- clean Ru(0001), C atom (bonded to N and 3 C; C-N 1.50 Å, C-C 1.52 to 1.53 Å) of intact adsorbed Mo(NtBu)2(NMe2)2, θ = 0.63 nm⁻²: PBEsol ΔSCF on r2SCAN+rVV10 geometries (remark: not checked against measurements; partly dissociated, with a bond stretched by over 18%) core-level C 1s binding-energy shift (relative to C bonded to N and 3 C in gaseous Mo(NtBu)2(NMe2)2, after adding the adsorbate-free surface's work function) -0.24 eV
- amorphous oxide of In and Zn in the atomic ratio 1:3, In atom (bonded to 6 O; to 4 O without the defect; 2.60 Å from the defect) at interstitial H (charge +1; as a hydroxyl; nearest metals Zn at 2.4 Å, Zn at 2.5 Å, In at 2.6 Å, In at 2.9 Å and Zn at 2.9 Å): r²SCAN (remark: not checked against measurements; a learned potential made the glass; includes a lasting rearrangement of the glass; without the cell's charged background, about 0.2 eV higher per unit of positive charge; with the core hole its sign may differ) initial-state In 1s binding-energy shift (relative to its element's mean in the defect-free film) -0.46 eV, initial-state In 1s binding-energy shift (relative to the same atom without the defect) -0.49 eV
- A-type lanthanum sesquioxide, complex of F substituting for O and Zr substituting for La, charge -1, spin 1/2, on the O site with 6 La at a mean 2.73 Å, about C1 symmetry, nucleus: La with 7 O at 2.31 to 2.78 Å, 6.68 Å from the atom with the most spin: HSE06 (remark: the cell is far too small for this state; the isotropic part lacks core polarization) principal ¹³⁹La hyperfine value (smallest in size) 18.8 MHz, principal ¹³⁹La hyperfine value (middle in size) 19.6 MHz, principal ¹³⁹La hyperfine value (largest in size) 19.7 MHz
- the reaction Ni(Me-amd)2* → Ni(Me-amd)* + Me-amd* on Ni(111), Me-amd: N,N'-dimethylacetamidinate: optB88-vdW//rev-vdW-DF2 (remark: this method puts whole depositions too far uphill) reaction energy (each species adsorbed separately) 0.16 eV
- Si₃H₈* → SiH₃SiHSiH₃* + H* on the Si-terminated TaSi₂(101̄2) surface with 7.9 CH₃/nm² preadsorbed, in-plane cell area 1.53 nm²: optB88-vdW//rev-vdW-DF2 (remark: not checked against measurements; the surface itself rearranges; the layer rearranges into a lower form than its reference; an adsorbed state may be short-lived; it may split as it lands; the layer rearranges into a higher form than its reference, and a lower one may exist; the layer has a lower arrangement that the search missed) reaction energy (each species adsorbed separately) -0.19 eV
- aqueous Si–N bond breaking in Si(NH₂)(OH)₂–NH₂ (model cluster for silicon nitride) by the HO₂⁻ ion without breaking its O–O bond, with 3 extra explicit water molecules and 1 M etchant, via an associative route other than the lowest route identified: r2SCAN-D4/SMD//B3LYP-D4 (remark: this method missed its lab check; ωB97M-V's Si-N barriers are far below those from measured etch rates) Gibbs energy barrier at 25 °C (largest rise from the reactants or any minimum reached first) 29.5 kJ/mol
- β-Si3N4(0001) with 6.0 OH and 6.0 NH per nm², etch step (*N)SiF3 + HF(g) + H2O(g) → *NH + H2O(g) + SiF4(g) (HF breaking the last Si-N back bond, with H2O as the proton's relay; once the site has reacted with 2 HF), 1.50 nm² cell: HSE06-D3(BJ)//r2SCAN+rVV10 with a CCSD(T) cluster correction (remark: not checked against measurements; the adsorbed state has already changed a bond; the reference surface relaxed to a lower form; the surface is metastable, as it has a lower form) co-adsorption energy of both molecules before reaction (negative if bound) -1.07 eV
- clean Si(111)-2×2 with adatoms, reaction SbCl3(g) → SbCl2* + Cl* (dissociative adsorption; SbCl2 goes to the Si rest atom and Cl to the Si adatom) at an adatom and the nearest rest atom (bare Si and bare Si), 1.54 nm² cell: r2SCAN+rVV10 (remark: this method missed its lab check on barriers; other bonds change too) reverse barrier 1.18 eV
- a single Sb adatom on Fe(100): RPBE distance to the nearest Fe atom (at the easiest hop's saddle) 2.54 Å, height above the clean surface's outermost atom (at the easiest hop's saddle) 2.16 Å, Bader charge (at the easiest hop's saddle) -0.29 e, magnitude of its Hirshfeld spin moment (at the easiest hop's saddle) 0.22 μB
- p-OSG (SiCOH) with 2 CH3 per 3 Si (cell composition Si₂₇C₁₈O₄₅H₅₄), reaction Si-CH3 + CH3OH → Si-OCH3 + CH4 of one molecule with one Si-CH3 bond, attack at the Si of one SiO3C1 unit, 1.83 Å bond taken as typical, leaving C attached to 3 H and 1 Si at 110°, 110° and 112° to this bond: rev-vdW-DF2 on r2SCAN+rVV10 geometries (remark: barely checked against measurements; the glass is a bond-switching model; probably about 0.2 eV too low, to judge by coupled cluster on molecules) transition-state energy (relative to the free gas and the empty glass) 1.57 eV, activation barrier (from the molecule's lowest state beside the bond) 2.04 eV
- Ga₂O₃ (amorphous), Ga atom (bonded to 4 O at 1.83 to 1.87 Å) (the higher in coupling of 2 such), quenched sample no. 6, free of defects: r2SCAN with semicore states (remark: such values missed their lab check; a learned potential made the glass) quadrupole coupling C_Q of ⁷¹Ga -13.6 MHz
- gaseous ZrC10H27N3Si in the saturated vapor over solid Zr2(C6H15NSi)2(NMe2)4 (C6H15NSi has SMILES CC(C)(C)[Si](C)(C)[N-2]), molecular crystal, space group P21/c, 2 formula units per primitive cell: rev-vdW-DF2 (remark: this method missed its lab check on differences between like compounds; melting and decomposition are ignored; this method overstates metal-organics' vapor pressures, on average over tenfold; this functional's sublimation energies depend on the pseudopotentials) mole fraction (at the temperature where the vapor pressure is 1 Torr) 1.1e-21
- cristobalite-like germanium(IV) selenide (I4̄2d, tetragonal), Sr substituting for Ge: G0W0@r2SCAN + r2SCAN+rVV10 relaxation energies (remark: not converged with the cell's size; not checked against measurements) transition level above valence band (0/-2) 1.49 eV
- the reaction CH3OH* → CH3O* + H* on Ir(111) precovered with 2.9 PF3 per nm², 1.03 nm² cell: rev-vdW-DF2 (remark: this method missed its lab check on clean surfaces' barriers; any barrier to entering the layer is left out) energy of the transition state relative to the gas-phase reactant 0.05 eV
- perovskite CaTiO₃:Zn,Nb (1 Zn_Ti + 2 Nb_Ti per 8 f.u.), minimum-energy configuration among those sampled, fully optimized, P1 symmetry, a ≤ b ≤ c in pseudocubic notation, monodomain, clamped-cell response at 0 K: LDA (remark: the same calculation in r2SCAN+rVV10 missed its lab check; the cell is polar, so this may be a frozen ferroelectric's response; r2SCAN+rVV10 overestimates undoped CaTiO3's permittivity) permittivity between fields of ±1 MV/cm (along b) 114, polarization induced by 1 MV/cm (along b, in the stiffer sense) 9.79 μC/cm², energy density stored at 1 MV/cm (along b, in the stiffer sense) 4.03 J/cm³, polarization induced by 1 MV/cm (along b, in the softer sense) 10.24 μC/cm², energy density stored at 1 MV/cm (along b, in the softer sense) 4.38 J/cm³
- AlGa₃P₄ (P4̄3m, cubic), Ti substituting for Ga, chemically ordered alloy: DD-RSH-CAM distance from the Ti atom to its nearest neighbour, P (charge +1) 2.37 Å, displacement of the Ti atom from the lattice site (charge +1) 0.02 Å, distance from the Ti atom to its nearest neighbour, P (charge 0) 2.43 Å, displacement of the Ti atom from the lattice site (charge 0) 0.01 Å, distance from the Ti atom to its nearest neighbour, P (charge -1) 2.47 Å, displacement of the Ti atom from the lattice site (charge -1) 0.01 Å